Calculated properties

When PbSiCSn [R3m] (on the lattice of GeSiCSn) is calculated with rev-vdW-DF2, the mean distance to the nearest neighbour is 2.178 Å and the mean distance from the Pb site to its first shell of neighbours is 2.744 Å. We ran DFT (PBEsol) on tetragonal ordered Sc0.5In0.5N [P4/mmm] (uniaxial strain ∥ [001]: +1.5%, transverse dimensions constant) and found that its mean distance to the nearest neighbour is 2.272 Å, its shortest distance from In to its first shell of neighbours is 2.272 Å and its longest distance from In to its first shell of neighbours is 2.335 Å. When trigonal AlGa2N3 [P-3m1] (at the lattice parameters of Sc2AlN3) is calculated with DFT (PBE), the mean distance to the nearest neighbour is 2.177 Å and the mean distance from the Ga site to its 6 nearest neighbours is 2.212 Å. We ran DFT (PBEsol) on C16 CuAl2 (+3% biaxial (001) strain at constant perpendicular cell length) and found that its mean distance to the nearest neighbour is 2.557 Å, its shortest distance from Al to its first shell of neighbours is 2.624 Å and its longest distance from Al to its first shell of neighbours is 3.293 Å. We ran DFT (PBE) on Mn6InGaC2 [P4/mmm] (+3% biaxial strain in the (001) plane, other dimensions held) and found that its mean distance to the nearest neighbour is 2.130 Å, its shortest distance from Mn to its first shell of neighbours is 1.953 Å and its longest distance from Mn to its first shell of neighbours is 1.996 Å. When orthorhombic Ti2NbHfSi4 [Pmmm] (+1.5% biaxial (100) strain at constant perpendicular cell length) is calculated with DFT (PBEsol), the mean distance to the nearest neighbour is 2.614 Å, the shortest distance from Hf to its first shell of neighbours is 2.705 Å and the longest distance from Hf to its first shell of neighbours is 3.005 Å. When orthorhombic In2CuAg5 [Pmm2] (under +3.6% shear between [100] and [001]) is calculated with DFT (PBE), the mean distance to the nearest neighbour is 2.879 Å, the shortest distance from Ag to its first shell of neighbours is 2.876 Å and the longest distance from Ag to its first shell of neighbours is 3.041 Å. We ran PBE+D3(BJ) on YTaSe2Te2 [P-6m2] (on the lattice of YVSe2Te2) and found that its mean distance to the nearest neighbour is 2.798 Å and its mean distance from the Ta site to its 6 nearest neighbours is 2.814 Å. When InS [Fm-3m] (on the lattice of InSe) is calculated with DFT (PBEsol), the mean distance to the nearest neighbour is 2.901 Å and the mean distance from the S site to its 6 nearest neighbours is 2.901 Å. When RbO4I [F-43m] is calculated with DFT (PBE) (remark: doubtful), the mean distance to the nearest neighbour is 2.118 Å. When a two-dimensional structure of ordered MoSe0.5S1.5 (-0.8% in-plane biaxial strain) is calculated with DFT (PBE), the mean distance to the nearest neighbour is 2.426 Å, the height between the outermost atoms is 3.479 Å, the shortest distance from Se to its first shell of neighbours is 2.538 Å and the longest distance from Se to its first shell of neighbours is 2.540 Å. We ran DFT (PBE) on cubic FeMnY2O6 [Fm-3m] (at the lattice parameters of La2MnFeO6) and found that its mean distance to the nearest neighbour is 2.085 Å and its mean distance from the Y site to its 12 nearest neighbours is 2.751 Å. When GaAl3Se4 [I-42m] (on the lattice of GaAl3Te4) is calculated with DFT (PBEsol), the mean distance to the nearest neighbour is 2.659 Å and the mean distance from the Se site to its 2 nearest neighbours is 2.461 Å. When a two-dimensional structure of TiSSe (at the lattice parameters of SnSSe) is calculated with DFT (PBE), the mean distance to the nearest neighbour is 2.539 Å, the height between the outermost atoms is 2.697 Å and the mean distance from the Ti site to its 6 nearest neighbours is 2.569 Å. When SiGe11 [P3m1] (+1.5% uniaxial strain along [11-20], other dimensions held) is calculated with DFT (PBE), the mean distance to the nearest neighbour is 2.481 Å, the shortest distance from Si to its first shell of neighbours is 2.447 Å and the longest distance from Si to its first shell of neighbours is 2.480 Å. We ran DFT (PBE) on a two-dimensional structure of CuI (cuprous iodide) (+3% in-plane uniaxial strain perpendicular to the shortest lattice vector, other dimensions fixed) and found that its mean distance to the nearest neighbour is 2.680 Å, its height between the outermost atoms is 3.362 Å, its shortest distance from I to its first shell of neighbours is 2.680 Å and its longest distance from I to its first shell of neighbours is 2.686 Å.